Ag2 Cu3 Pt2 [R3m] by EAM (force field) => G_H 45.16 GPa, modulus of elasticity (Hill average) 123.2 GPa, C11 242.4 GPa, C12 129.6 GPa, C13 98.34 GPa, C33 223.5 GPa
Mg4 Se1 Te4 Zn1 [Cm], (001)-plane biaxial strain: +0.75% by HSE06 => average electron effective mass 0.18 m₀